Compound  Space group  Case  Method  Remark  ΔEf [eV]
TiMo3S2Te6  #156  neutral vacancy on the S sublattice (site 1 of 2), 36-atom cell, chemical potentials of the pure elements  r²SCAN+rVV10  doubtful: a reported test of magnetic order or of stability may not show what is said of it  3.18
SnGe2Si7  Imm2  neutral Si-on-Sn antisite, 50-atom cell, from the pure elements  PET-OMAD-S (machine-learned potential)  -  -0.35
CsMnVCl6  #149  neutral interstitial Cu, 27-atom cell, chemical potentials of the pure elements  DFT-r2SCAN  doubtful: the run may have ended in a false, metastable or unconverged electronic or spin state  -0.11
Mg3ScZn8  P3m1  neutral Mg-on-Zn antisite (site 2 of 4), 36-atom cell, from the pure elements  MS1  doubtful: it includes the strain energy of another functional's geometry  0.72
Ba2Cu4SnSb3  #115  neutral vacancy on the Cu sublattice (site 1 of 3), 30-atom cell, chemical potentials of the pure elements  DFT-PBEsol  -  0.29
MgInAlO4  #8  neutral O self-interstitial, 28-atom cell, chemical potentials of the pure elements  SevenNet-l3i5 (machine-learned potential)  -  1.48
Cd4Hg2S5Te  C222  neutral Cd vacancy, 24-atom cell, from the pure elements  DFT-PBEsol  -  3.16
WCl4  #12  neutral Cl self-interstitial, Cl-rich limit, 40-atom supercell  r²SCAN+rVV10  -  0.99